When the (001) face of CoTeO3 (space group No. 62) (5.3 Å thin film) is calculated with DFT-HSE06 (remark: not the ground state), the surface formation energy is 0.3 J m-2.
We ran PET-OMat-S (machine-learned potential) on Ru at the Os position (site 2 of 2) in OsSi2 (space group No. 64) (substitution level 1/8) and found that its substitution energy E_sub is -0.2 eV.
We ran r2SCAN+rVV10 on the (100) face of TiRuAgAl (space group No. 119) (5.6 Å thin film) and found that its density of states within about 0.2 eV of the Fermi energy is 0.712 states/eV per atom.
When NbCrB2 (space group No. 6) is calculated with DFT-r2SCAN, the calculated Eg is 0.0 eV.
We ran DFT-HSE06 on Cu at the B position in zinc-blende BP (3.7% Cu doping) (remark: doubtful: the moment doesn't fit the electron count, so bands are partly filled on this k-mesh) and found that its calculated largest gap near EF is 0.800 eV, its calculated gap between the highest occupied and lowest unoccupied levels is 0.000 eV, its total spin moment per cell is 1.25 Bohr magnetons and its maximum atom-resolved spin moment is 0.225 Bohr magnetons. In experiments on undoped BP (F-43m), the band gap is 2.0 eV (298 K).
When Cl at the N position (3-fold site) in BaHf3N4 (space group No. 194) (substitution level 1/24) is calculated with r2SCAN+SOC, the density of states within about 0.4 eV of the Fermi energy is 0.268 states/eV per atom.
We ran r2SCAN+SOC on Hf3Ni7 (space group P-1) and found that its density of states within about 0.4 eV of the Fermi energy is 0.640 states/eV per atom.
When a neutral vacant Pt site (site 2 of 3) in PtSe (space group No. 84) (calculated in a cell of 32 atoms) is calculated with DFT-r2SCAN, the mean outward displacement of first-shell atoms from the defect site is 0.001 Å and the maximum host-atom displacement is 0.065 Å.
When the (100) face of YRuSi (space group No. 129) (14.6 Å thin film) is calculated with DFT-HSE06, the work function Φ is 3.7 eV.
We ran MS-B86bl on KHfCl3 (space group No. 194) and found that its calculated Eg is 0.0 eV.
We ran DFT-r2SCAN on Sr3Mg2As4 (space group C2/m) and found that its E_f is -1.2 eV per atom.
When MgC2 (space group No. 136) is calculated with DFT-HSE06, the calculated largest gap near EF is 3.771 eV and the calculated gap between the highest occupied and lowest unoccupied levels is 3.771 eV.
When Fe at the Cu position (next to 3 In and 6 Y) in YCuIn (space group No. 157) (substitution level 1/9) is calculated with r2SCAN+rVV10, the density of states within about 0.4 eV of the Fermi energy is 0.469 states/eV per atom, the spin polarization near the Fermi level is -8.24 %, the total spin moment per cell is 1.993 Bohr magnetons and the maximum atom-resolved spin moment is 2.674 Bohr magnetons.
We ran DFT-HSE06 on Si substituting for B (next to 3 As and 1 P) in B4NP2As (space group Cm) (1 in 16) and found that its density of states within about 0.4 eV of the Fermi energy is 0.106 states/eV per atom.
We ran DFT-r2SCAN on a neutral Pt interstitial in Pt2AgTe3 (space group P-3m1) (36-atom cell) and found that its maximum host-atom displacement is 0.103 Å.
When Sb at the Si position (site 3 of 5) in VCoNi3Si7 (space group No. 38) (substitution level 1/14) is calculated with DFT-r2SCAN, the a is 3.831 Å, the lattice parameter b is 7.723 Å, the cell parameter along the c axis is 10.89 Å, the mean dopant-site bond length (CN = 4) is 2.431 Å and the volume change per atom is 3.829 %.
We ran DFT-HSE06 on the (100) face of LaPtGa3 (space group No. 107) (10.8 Å thin film) and found that its work function Φ is 4.0 eV.
We ran DFT-PBEsol on Ca at the Ba position in Ba2Au3SnSb4 (space group No. 21) (substitution level 1/6) and found that its density of states within about 0.4 eV of the Fermi energy is 0.343 states/eV per atom.
We ran DFT (LDA) on Cl at the Te position (next to 6 Bi) in SnGeBi2Te5 (space group No. 160) (substitution level 1/20) (remark: doubtful: it includes the strain energy of another functional's geometry) and found that its substitution energy E_sub is -0.7 eV.
When S at the O position (site 1 of 2) in CsH2AsO4 (space group No. 43) (substitution level 1/16) is calculated with DFT-HSE06, the a is 11.85 Å, the lattice parameter b is 11.48 Å, the cell parameter along the c axis is 8.081 Å, the mean nearest-neighbor distance dNN of the dopant site is 2.042 Å and the volume change per atom is 4.657 %.
When the (311) face of Fe3Ge (space group No. 221) (5.4 Å thin film) is calculated with DFT-HSE06, the work function Φ is 4.3 eV.
When neutral interstitial N in Sc2MnPt9 (space group No. 123) (calculated in a cell of 24 atoms) is calculated with EV93, the density of states within about 0.4 eV of the Fermi energy is 0.611 states/eV per atom, the spin polarization near the Fermi level is 14.83 %, the total spin moment per cell is 8.99 Bohr magnetons and the maximum atom-resolved spin moment is 3.859 Bohr magnetons.
We ran PET-OMAD-S (machine-learned potential) on Ca3PBr3 (space group Pm-3m) and found that its Hill shear modulus is 26.74 GPa, its Young's modulus (Voigt–Reuss–Hill average) is 65.82 GPa, its elastic tensor component C11 is 95.49 GPa, its elastic tensor component C12 is 13.33 GPa, its elastic tensor component C44 is 19.93 GPa and its polycrystalline Poisson's ratio ν (Hill average) is 0.231.
We ran DFT-PBEsol on Ge at the Pb position (6-fold site) in shandite-type Pd3Pb2Se2 (substitution level 1/8) and found that its substitution energy E_sub is 0.6 eV.
When the (101) face of NbIr2 (space group No. 141) (7.7 Å thin film) is calculated with DFT-PBEsol, the density of states within about 0.2 eV of the Fermi energy is 0.792 states/eV per atom.
We ran DFT (LDA) on Pt4AgTe8 (space group No. 119) and found that its density of states within about 0.4 eV of the Fermi energy is 0.441 states/eV per atom.
We ran DFT-r2SCAN on a neutral Al vacancy (site 3 of 3) in GaAlAs2 (space group P3m1) (36-atom cell) and found that its calculated gap between the highest occupied and lowest unoccupied levels is 0.000 eV.
When a neutral Pt vacancy (site 3 of 3) in Sr2Pt4PdGa3 (space group P-4m2) (30-atom cell) is calculated with DFT-r2SCAN, the density of states within about 0.4 eV of the Fermi energy is 0.416 states/eV per atom.
We ran DFT-HSE06 on a (100) surface slab of RuB2 (approximately 10 Å thick, with Ir on the outermost Ru sites) and found that its density of states within about 0.2 eV of the Fermi energy is 0.178 states/eV per atom.
We ran DD-r2SCANH on P at the C position in H6CdI2C2N2O2 (space group No. 2) (substitution level 1/4) and found that its calculated largest gap near EF is 3.706 eV, its calculated gap between the highest occupied and lowest unoccupied levels is 3.706 eV, its total spin moment per cell is 1 Bohr magnetons and its maximum atom-resolved spin moment is 0.252 Bohr magnetons.
When the (010) face of Ca2AuGa (space group No. 38) (8.2 Å thin film) is calculated with r2SCAN+D3(BJ)-ATM+SOC (remark: doubtful: it includes the strain energy of another functional's geometry), the surface formation energy is 0.9 J m-2.
We ran DFT-HSE06 on the (110) face of Mg2TiAu3 (space group No. 123) (6.7 Å thin film) (remark: doubtful: it includes the strain energy of another functional's geometry) and found that its surface formation energy is 1.1 J m-2.